Calculations on an O atom (neighbours Zn at 1.97 Å (which has 4 O), In at 2.07 Å (5 O), In at 2.21 Å (6 O); 2.57 Å from the defect) at interstitial H (charge 0; as H on metal; nearest metals Zn at 1.7 Å, Zn at 1.8 Å, In at 3.0 Å, Zn at 3.1 Å and Ga at 3.5 Å) in low-density non-crystalline InGaZnO4 (mass density 5.24 g/cm³) with HSE06 on r2SCAN geometries (remark: a learned potential made the glass; the structure isn't a minimum in HSE06; this form is never the stable one in HSE06) yield a s contribution to the local spin moment in the PAW sphere of 0.003 electrons and a p-orbital spin population in the atom's PAW sphere of 0.061 electrons.
Calculations on an In atom (neighbours O at 2.07, 2.10, 2.15, 2.19 and 2.31 Å; nearest metal Ga at 3.18 Å; 5.01 Å from the defect) at an O vacancy (charge +1; the missing O was bonded to 1 Ga and 3 Zn; nearest metals Ga at 1.8 Å, Zn at 1.9 Å, Zn at 2.3 Å, Zn at 2.7 Å and Zn at 3.0 Å) in amorphous In-Ga-Zn oxide (In:Ga:Zn = 1:3:6) with HSE06 on r2SCAN geometries (remark: a learned potential made the glass; this form is never the stable one in HSE06) yield a s contribution to the local spin moment in the PAW sphere of 0.002 electrons, a p-orbital spin population in the atom's PAW sphere of 0.001 electrons and a n_d↑ − n_d↓ in the atom's PAW sphere of 0.001 electrons.
Calculations on an O atom (neighbours Zn at 1.99 Å (which has 4 O), Zn at 2.16 Å (5 O), In at 2.21 Å (5 O), In at 2.22 Å (6 O); 2.57 Å from the defect) with the most spin in its sphere at interstitial H (charge 0; as H on metal; nearest metals Zn at 1.7 Å, Zn at 1.7 Å, Zn at 3.3 Å, Ga at 3.4 Å and In at 3.5 Å) in amorphous In-Ga-Zn oxide (In:Ga:Zn = 1:1:4) with r2SCAN (remark: a learned potential made the glass; the structure isn't a minimum in HSE06; this form is never the stable one in HSE06) yield a s contribution to the local spin moment in the PAW sphere of 0.003 electrons and a p-orbital spin population in the atom's PAW sphere of 0.159 electrons.
Calculations on a Ga atom (neighbours O at 1.89, 1.91, 2.05 and 2.13 Å; nearest metal Ga at 3.10 Å; 1.77 Å from the defect) with the most spin in its sphere at an O vacancy (charge +1; the missing O was bonded to 3 Ga; nearest metals Ga at 1.8 Å, Ga at 1.9 Å, Ga at 2.6 Å, Ga at 3.1 Å and Ga at 3.5 Å) in Ga2O3 in the amorphous state with LAK on r2SCAN geometries (remark: a learned potential made the glass; this form is never the stable one in HSE06) yield a s contribution to the local spin moment in the PAW sphere of 0.133 electrons, a p-orbital spin population in the atom's PAW sphere of 0.087 electrons and a n_d↑ − n_d↓ in the atom's PAW sphere of 0.003 electrons.
Calculations on an O atom (neighbours Ga at 1.89 Å (which has 4 O), In at 2.20 Å (5 O), In at 2.24 Å (5 O); 2.34 Å from the defect) at an O vacancy (charge +1; the missing O was bonded to 3 In; nearest metals In at 2.0 Å, In at 2.2 Å, In at 2.8 Å, Ga at 3.3 Å and Ga at 3.9 Å) in non-crystalline In–Ga–Zn oxide with [In]:[Ga]:[Zn] = 1:2:1 with HSE06 on r2SCAN geometries (remark: a learned potential made the glass; this form is never the stable one in HSE06) yield a s contribution to the local spin moment in the PAW sphere of 0.009 electrons and a p-orbital spin population in the atom's PAW sphere of 0.048 electrons.
With HSE06 on r2SCAN geometries, we obtain for an O atom (neighbours Zn at 1.96 Å (which has 4 O), In at 2.19 Å (5 O), In at 2.20 Å (6 O), In at 2.23 Å (6 O); 2.37 Å from the defect) at interstitial H (charge 0; as H on metal; nearest metals Zn at 1.7 Å, In at 2.5 Å, Ga at 2.6 Å, In at 2.7 Å and In at 2.7 Å) in non-crystalline In–Ga–Zn oxide with [In]:[Ga]:[Zn] = 2:1:1 (remark: a learned potential made the glass; this form is never the stable one in HSE06) a s contribution to the local spin moment in the PAW sphere of 0.005 electrons and a p-orbital spin population in the atom's PAW sphere of 0.160 electrons.
With r2SCAN, we obtain for a Zn atom (neighbours O at 1.88, 1.91 and 1.97 Å; nearest metal Ga at 2.88 Å; 2.0 Å from the defect) at an O vacancy (charge +1; the missing O was bonded to 1 Ga and 3 Zn; nearest metals Ga at 1.6 Å, Zn at 2.0 Å, Zn at 2.1 Å, Zn at 2.3 Å and Zn at 3.3 Å) in non-crystalline In–Ga–Zn oxide with [In]:[Ga]:[Zn] = 1:1:2 (remark: a learned potential made the glass; this form is never the stable one in HSE06) a s contribution to the local spin moment in the PAW sphere of 0.005 electrons, a p-orbital spin population in the atom's PAW sphere of 0.017 electrons and a n_d↑ − n_d↓ in the atom's PAW sphere of 0.019 electrons.
With r2SCAN, we obtain for a Zn atom (neighbours O at 1.95, 1.97, 1.98 and 2.00 Å; nearest metal Zn at 2.72 Å; 4.87 Å from the defect) at an O vacancy holding one H (charge 0; as H on metal; the missing O was bonded to 2 Ga and 2 Zn; nearest metals Ga at 1.8 Å, Ga at 1.8 Å, Zn at 2.3 Å, Zn at 2.3 Å and Zn at 3.5 Å) in non-crystalline Ga-Zn oxide of metal composition Ga:Zn = 1:1 (remark: a learned potential made the glass; this form is never the stable one in HSE06) a s contribution to the local spin moment in the PAW sphere of 0.004 electrons, a p-orbital spin population in the atom's PAW sphere of 0.003 electrons and a n_d↑ − n_d↓ in the atom's PAW sphere of 0.001 electrons.